DFT results

We ran r²SCAN on Ir (space group Fm-3m) (under a constant hydrostatic tension of 2 GPa, in tension along [111], other stresses relaxed, stress and strain counted from the hydrostatic state) (remark: past the first instability in r2SCAN) and found that its lowest phonon frequency at 7.5% tensile strain (small-supercell wavevectors, translational modes excluded, negative if imaginary) is -0.45 THz and its lowest phonon frequency at 12.5% tensile strain (small-supercell wavevectors, translational modes excluded, negative if imaginary) is -2.62 THz.